First-principles data

At the r2SCAN+rVV10 level, an unsupported (010) nanosheet comprising 8 cationic layers of orthorhombic Pca21-Hf0.5Zr0.5O2 (polar axis along c, alternating Hf and Zr planes, 2 H2O adsorbed per 27 Å² surface cell on each side) (remark: not checked against measurements) shows a total energy referenced to the bulk monoclinic (P21/c) crystal and isolated H2O molecules at T = 0 K of 18.9 meV per cation and an energy of the parent bulk crystal relative to the bulk monoclinic (P21/c) phase of 38.7 meV per cation.
At the RPBE//rev-vdW-DF2 level, the reaction Ti(cyclo[CCHCHCHCH])* → Ti* + cyclo[CCHCHCHCH]* on Si-terminated TiSi(210) (axes b < c < a) (remark: this method puts whole depositions too far uphill) shows a ΔEr (each adsorbed species calculated separately) of 1.35 eV.
At the r2SCAN meta-GGA level, Fe_B in cubic boron arsenide shows an iron Bader net charge at a total defect charge of +1 of 0.31 e, an iron Bader net charge at a total defect charge of 0 of 0.32 e and an iron Bader net charge at a total defect charge of -1 of 0.29 e.
According to PBEsol ΔSCF on r2SCAN geometries, Al_Zn in wurtzite zinc oxide (P6_3mc, hexagonal) (charge +1, atom: Zn with 4 O at 1.95 to 2.05 Å, 3.2 Å from the defect) (remark: such values missed their lab check, which had only other elements) has a Zn 2p binding energy shift with respect to the pristine bulk of 0.55 eV.
According to B2GP-PLYP-D3(BJ)//ωB97X-D3(BJ), cleavage of the GeHBr2–H bond in gas-phase GeH2Br2 (remark: not checked against measurements) has a BDE(0 K) of 3.26 eV.
At the a collision-limit estimate on PBE0-D3(BJ) level, the gas-phase reaction MoCl5(OtBu) → MoCl5 + OtBu (remark: not checked against measurements) shows an upper-limit estimate of log10(k∞ / s⁻¹) at T = 200 °C of -1.4, an upper-limit estimate of log10(k∞ / s⁻¹) at T = 300 °C of 2.3 and an upper-limit estimate of log10(k∞ / s⁻¹) at T = 400 °C of 4.9.
At the r2SCAN+rVV10 level, polar orthorhombic HfO2 containing Si on 3.12% of cation sites and uncompensated V_O on 1.56% of O sites (fully relaxed, one Hf31SiO63 SQS, uniform shift-across (SA) switching path through Pbcm, O passing through the cation planes) (remark: this method missed its lab check; real films switch at far lower fields) shows an intrinsic Ec from the steepest slope of the path (forward) of 18.3 MV/cm and an intrinsic Ec from the steepest slope of the path (backward) of 20.2 MV/cm.
At the HSE06 on r2SCAN geometries level, a Ga atom (neighbours O at 1.84, 1.86, 1.96 and 1.99 Å; nearest metal Zn at 2.58 Å; 1.98 Å from the defect) at an O vacancy (charge +1; the missing O was bonded to 1 Ga and 2 Zn; nearest metals Zn at 1.5 Å, Ga at 2.0 Å, Zn at 2.8 Å, Ga at 3.0 Å and Zn at 3.1 Å) in amorphous gallium zinc oxide with an atomic Ga:Zn ratio of 2:1 (remark: a learned potential made the glass; this form is never the stable one in HSE06) shows a l = 0 component of the spin population in the atom's PAW augmentation sphere of 0.039 electrons, an on-site p spin magnetisation within the PAW radius of 0.071 electrons and a d spin density integrated over the atom's PAW sphere of 0.019 electrons.
According to PBEsol ΔSCF on HSE06 geometries, a Ga atom (bonded to 4 N at 1.93 to 1.95 Å; 2.4 Å from the defect's centre; 6.1 Å into the GaN from the interface at the Ga face (0001) of GaN) at interstitial H (charge +1; 5.4 Å into the GaN from the interface at the N face (000-1) of GaN) in a stack of commensurately strained Al0.25Ga0.75N on (0001) GaN (remark: atoms' shifts narrowly missed their lab check; one small model of the interface; the alloy is an ordered stand-in) has an EB(Ga 2p) − ⟨EB⟩(Ga 2p inside defect-free GaN) of 0.37 eV, a Ga 2p ΔBE (initial-state part, ref. mean BE inside GaN without the defect) of 0.35 eV and a Ga 2p final-state shift vs. the average peak position in the interior of the pristine GaN of 0.02 eV.
At the harmonic transition-state theory on optB88-vdW//rev-vdW-DF2 level, H2O* + F* -> HF* + OH* on Rh (111) (remark: the same calculation in rev-vdW-DF2 missed its lab check on barriers; a lower minimum lies just before the saddle) shows a log₁₀(k1/s⁻¹), forward step, per site with θ = 1 for each adsorbed reactant, T = 200 °C of 11.3, a log₁₀(k1/s⁻¹), forward step, per site with θ = 1 for each adsorbed reactant, T = 300 °C of 11.6 and a log₁₀(k1/s⁻¹), forward step, per site with θ = 1 for each adsorbed reactant, T = 400 °C of 11.8.
According to DD-RSH-CAM, interstitial Ru in zinc-blende AlAs (F-43m) (remark: a lower state may be missing; this method missed its lab check) has a most positive thermodynamically stable charge state of 2 e and a lowest stable charge state of 0.00 e.
According to ωB97M-V//r2SCAN+rVV10, Sn(NMe2)4 adsorbed on Si(111), with one H on each top Si atom (coverage 0.87 × 10¹⁴ cm⁻², molecular state) (remark: not checked against measurements) has an adsorption energy (negative if bound) of -0.61 eV.
According to LAK ΔSCF on r2SCAN geometries, an In atom (with a share of the trapped electrons; neighbours O at 2.08, 2.11 and 2.27 Å; nearest metal Ga at 2.65 Å; 1.47 Å from the defect) at an O vacancy holding one H (charge -1; as H on metal; the missing O was bonded to 1 In and 2 Ga; nearest metals In at 1.5 Å, Ga at 1.7 Å, Ga at 2.7 Å, Ga at 3.5 Å and In at 3.7 Å) in amorphous indium gallium oxide with an atomic In:Ga ratio of 1:1 (remark: not checked against measurements; a learned potential made the glass; metals trap two of the electrons, and in HSE06 such forms are almost never as stable as charge +1; without the cell's charged background, about 0.2 eV higher per unit of positive charge) has an In 3d binding energy relative to the average for indium in the defect-free film of -0.29 eV.
At the PBEsol ΔSCF on r2SCAN geometries level, B_Hf in baddeleyite-type hafnium oxide (charge -1, atom: O with 3 Hf at 2.06 to 2.11 Å, 2.3 Å from the defect) (remark: such values missed their lab check) shows an O 1s core-level shift relative to the same site in the perfect crystal of -0.98 eV and an O 1s XPS chemical shift vs. the mean of all oxygen sites in the defect-free crystal of -0.74 eV.
According to r2SCAN meta-GGA, an O atom (bonded to 2 In and 2 Zn; 3.10 Å from the defect) at an O vacancy holding one H (charge +1; as H on metal; the missing O was bonded to 2 In and 2 Zn; nearest metals Zn at 1.9 Å, In at 2.1 Å, In at 2.9 Å, Zn at 3.1 Å and Ga at 3.1 Å) in amorphous InGaZnO_x (In/Ga/Zn molar ratio 3/1/2) (remark: such values missed their lab check; a learned potential made the glass; the sign means little, as η is near 1) has a NQCC C_Q for ¹⁷O of -0.73 MHz and a quadrupolar asymmetry of 0.94.
According to LAK on r2SCAN geometries, F-43m InP containing 7.3×10²⁰ cm⁻³ of Cd_In defects (3.7% of In sites) (periodically arranged neutral impurities, cell dimensions from r2SCAN+rVV10 for the undoped crystal, no spin-orbit interaction) (remark: the same calculation in HSE06 missed its lab check) has a theoretical bandgap shift of the undoped host with the same number of holes and a uniform compensating background of 0.011 eV, an optical band gap widening (undoped host, same hole concentration, jellium background) of 0.358 eV, a hole effective mass from the plasma frequency (undoped host in jellium, same p) of 0.558 m0 and an unscreened free-carrier plasma energy of the dopant-free host under p-type jellium doping to the same carrier concentration of 1.34 eV.
According to PBE0-D3(BJ)//ωB97X-D3(BJ), gaseous SiH3(iPr) (name: isopropylsilane) (remark: not checked against measurements) has a vertical IE of 10.11 eV and an adiabatic ionization energy (AIE) of 9.11 eV.
At the PBEsol on r2SCAN geometries level, an additional aluminum atom in the amorphous Ti42C17N41 matrix (relaxation started from the biggest holes in the network, averaged over sites) (remark: the same calculation in r2SCAN missed its lab check; a learned potential made the glass; some hops end in hardly any well; single hops understate the barrier to diffusion) shows a minimum single-hop barrier of 1.31 eV and a dissolution energy at the saddle point of the lowest-barrier hop, relative to bulk Al of 0.11 eV.
According to LAK on r2SCAN geometries, an O atom (bonded to 3 Ga at 1.83 to 2.14 Å) in amorphous indium gallium oxide with an atomic In:Ga ratio of 1:5 (pristine, quenched model 2) (remark: such values missed their lab check; a learned potential made the glass) has a NQCC C_Q for ¹⁷O of 4.55 MHz.
At the transition-state theory on r2SCAN+rVV10 level, the reaction [C2H6N]* + Ru(EtCp)2 → EtCp* + [C2H6N]Ru(EtCp) (Ru(EtCp)2 = bis(ethylcyclopentadienyl)ruthenium) at a full inhibitor layer of bis(dimethylamino)dimethylsilane (bound by SiMe2(NMe2)2 → SiC4H12N* + C2H6N*; 1.1 per nm²) on bare (100) face of TiN (A = 1.78 nm², P = 10 Pa) (remark: not checked against measurements; from a constrained structure, not a true saddle; the final products' energy is unknown; with estimated vibrations) shows a log10 of the net turnover frequency in s⁻¹ at 150 °C, neglecting competing reactions of -39.4, a log10 of the net turnover frequency in s⁻¹ at 250 °C, neglecting competing reactions of -32.1 and a log10 of the net turnover frequency in s⁻¹ at 350 °C, neglecting competing reactions of -27.0.
At the r2SCAN ΔSCF on r2SCAN+rVV10 geometries level, a surface O atom (bonded to Ga, and to Si of the adsorbate; 0.2 Å above the adsorbate-free surface's top heavy atom) beside reacted SiH4 (split into SiH3 (on O) and H (on Ga)) on bare a-InGaZnO4 surface (coverage = 0.86/nm2) (remark: its lab check passed, but had no case like this; one small patch, and a learned potential made the glass; other products may be lower) shows an O 1s core-level binding energy (CLBE, from the surface's pre-adsorption vacuum level, aligned to one measured peak) of 536.42 eV, a ΔBE(O 1s) vs. the substrate peak of 0.39 eV, an initial-state component of the O 1s binding energy shift with respect to the substrate line of -0.66 eV and an O 1s XPS shift due to final-state effects, measured from the substrate's own peak of 1.05 eV.
At the r2SCAN meta-GGA level, an O atom (bonded to 3 Ga at 1.85 to 1.96 Å) in amorphous In-Ga-Zn oxide (In:Ga:Zn = 1:3:2) (defect-free, quenched sample 4) (remark: such values missed their lab check; a learned potential made the glass) shows a NQCC C_Q for ¹⁷O of 5.67 MHz and a quadrupolar asymmetry of 0.42.
According to scalar-relativistic LDA, a pair of neutral Sn and Os atoms in vacuum (lowest electronic state found, relative to the separated-atom limit) (remark: not checked against measurements) has a pair potential V(r) at r = 0.4 Å of 8296.8 eV, a pair potential V(r) at r = 0.45 Å of 5745.0 eV, a pair potential V(r) at r = 0.5 Å of 4107.5 eV, a pair potential V(r) at r = 0.6 Å of 2249.1 eV, a pair potential V(r) at r = 0.7 Å of 1285.3 eV and a pair potential V(r) at r = 0.8 Å of 753.4 eV.
According to DFT (PBEsol), a 5-atom cobalt nucleus on the graphene surface (most stable structure located, not reacted with the substrate) (remark: the same calculation in r2SCAN+rVV10 missed its lab check) has a per-atom dissociation energy of the supported cluster into isolated adatoms of 1.41 eV, a ΔE for detaching one adatom to infinite separation on the surface of 1.55 eV, a formation energy per atom relative to the bulk metal of 2.64 eV, an Eb/n relative to isolated gas-phase atoms (positive = bound) of 3.18 eV and a fragmentation energy, N → 3 + 2 atoms, both fragments adsorbed of 2.34 eV.